HSE06@PBE run on CsKF2 (space group P4/mmm) finished: theoretical minimum vertical band gap = 7.086 eV
HSEsol run on (11-20) Al2PAs surface (space group R3m), 11.9 Å film finished: theoretical minimum vertical band gap = 2.184 eV
PBE run on (110) zinc-blende tin monocarbide surface, 5.3 Å film, hydrogen-capped finished: theoretical minimum vertical band gap = 2.683 eV
PBE run on MoCr2Ge6 (space group C222) (remark: doubtful: the gap is so narrow that the bands may be crossed or inverted) finished: theoretical minimum vertical band gap = 0.144 eV